Simulation summary

beta-beryllium monoxide, Si on the Be site (Si_{Be}), 1 out of 16 by PBEsol => median photon energy of the optical transitions 12.09 eV
SrCdH4F8 (space group F222) by HSE06 => median photon energy of the optical transitions 18.34 eV, E_mix (ref. SrH2F4 and CdH2F4, both Fddd) 2.450 meV per atom
Ca9TeSe2C9 (space group P-62m, no. 189) by DD-RSH-CAM => median photon energy of the optical transitions 6.640 eV
calcium cadmium oxide Ca2CdO3 (space group P-3m1, no. 164) by r2SCAN => median photon energy of the optical transitions 8.696 eV
ZnCd7SeTe7 (space group Pmm2, no. 25) by M08-SO => median photon energy of the optical transitions 6.369 eV
indium gallium aluminum nitride InGa2Al5N8 (space group C222, no. 21) by N12 => median photon energy of the optical transitions 7.789 eV
ordered Ge1.5Si1.5N4 (space group P-6, no. 174), Hf on the Ge site (Hf_{Ge}), 1 out of 6 by r2SCAN => median photon energy of the optical transitions 9.358 eV
Zn2SnSe2S2 (space group P2, no. 3) by HSE06 => median photon energy of the optical transitions 6.586 eV, E_mix (ref. Zn2SnSe4 and Zn2SnS4, both P-42m) 5.459 meV per atom